Simulation summary

Crystal; Space group; Case; Method; Remark; Defect formation energy [eV]
IrPtSi2; P21/m; neutral interstitial iridium, 32-atom supercell, elemental reference states; PET-OMAD-S (machine-learned potential); -; 2.19
ScInAl2O6; P-3m1; neutral Al interstitial, 30-atom cell, from the pure elements; DFT-PBEsol; doubtful; 6.22
silicon-XII; -; neutral silicon vacancy (site 2 of 2), 32-atom supercell, elemental reference states; DFT (LDA); doubtful: it includes the strain energy of another functional's geometry; 2.65
wurtzite AlN; P63mc; neutral Al vacancy, under -0.5% of biaxial strain in the (0001) plane, 36-atom cell, N-rich; MACE-MPA-0+D3(BJ) (machine-learned potential); -; 5.72
Zn3SeTe2; I-4m2; neutral selenium vacancy, 30-atom supercell, elemental reference states; MACE-MPA-0 (machine-learned potential); -; 3.21
SnGeO2; P4/nmm; neutral germanium vacancy, 32-atom supercell, elemental reference states; r2SCAN+rVV10; -; 0.86
Bi3Sb3Te4Se2; P3m1; neutral interstitial antimony, 36-atom supercell, elemental reference states; SevenNet-l3i5+D3(BJ) (machine-learned potential); -; 1.08
Ge3Si5; P3m1; neutral Ge vacancy (site 1 of 3), 32-atom cell, Ge-rich; SevenNet-l3i5 (machine-learned potential); -; 2.62
CdZnSn2O6; R3; neutral Sn-on-Zn antisite, 40-atom cell, from the pure elements; DFT-PBEsol; doubtful; 1.10
GeSi3O8; Cmmm; neutral germanium-on-silicon antisite defect (site 1 of 2), 24-atom supercell, elemental reference states; DFT (LDA); doubtful: it includes the strain energy of another functional's geometry; 3.77
GeIn2Te4; -; neutral indium vacancy in a sheet, 28-atom supercell, elemental reference states; PET-OMAD-S (machine-learned potential); -; 2.24
Ga2SeS; P3m1; neutral gallium-on-selenium antisite defect (site 4 of 4), 48-atom supercell, elemental reference states; PBE+D3(BJ); -; 3.14
Ti3GeO8; P2/m; neutral Ti vacancy (site 1 of 2), 48-atom cell, from the pure elements; MACE-MPA-0+D3(BJ) (machine-learned potential); -; 13.61
OsPt4; R-3m; neutral platinum vacancy (next to 12 Pt), Pt-rich limit, 35-atom supercell; DFT-r2SCAN; -; 0.91
Mg3PdCu8; P-4m2; neutral Cu vacancy (12-fold site), 24-atom cell, from the pure elements; DFT-PBEsol; -; 1.13
Ge3Si3N8; P-6; neutral lithium in an interstitial position, 28-atom supercell, elemental reference states; DFT-PBEsol; doubtful: it includes the strain energy of another functional's geometry; 1.09